Calculated properties

Compound	Case	Functional	Remark	Result
dissociation of adsorbed CH3C(CH)N into adsorbed CH3CN and CH on Ni/Si-terminated NiSi(010) (lattice parameters b < a < c)	-	harmonic transition-state theory on optB88-vdW//rev-vdW-DF2	the same calculation in rev-vdW-DF2 missed its lab check on barriers; the barrier may be too low, as DFT didn't follow the whole path	log₁₀ of the forward rate constant kf (s⁻¹) at 200 °C -0.2; log₁₀ of the forward rate constant kf (s⁻¹) at 300 °C 2.1; log₁₀ of the forward rate constant kf (s⁻¹) at 400 °C 3.8; log10(k_rev/s⁻¹) at 300 °C, per site at unit coverages 1.0
reaction WF6* → WF5* + F* on Si-terminated tetragonal WSi2(112) precovered with 4.8 CH3 per nm²	1.24 nm² cell	harmonic transition-state theory on rev-vdW-DF2	this method missed its lab check on clean surfaces' barriers; the layer rearranges into a higher form than its reference, and a lower one may exist; DFT didn't follow the whole path; may be too fast, as any rise to the separated fragments isn't counted	log₁₀ of the forward rate constant kf (s⁻¹) at 200 °C -6.1; log₁₀ of the forward rate constant kf (s⁻¹) at 300 °C -2.9; log₁₀ of the forward rate constant kf (s⁻¹) at 400 °C -0.6; log10 of the reactive sticking coefficient at 300 °C, neglecting site blocking by the layer -14.0